DFT results

ωB97M-V with measured sublimation enthalpies gives the reaction Mo(PF3)6(g) + 18 H2(g) → Mo(s) + 6 PH3(g) + 18 HF(g) (remark: this method missed its lab check) an enthalpy change of the reaction at 298 K of 11.23 eV.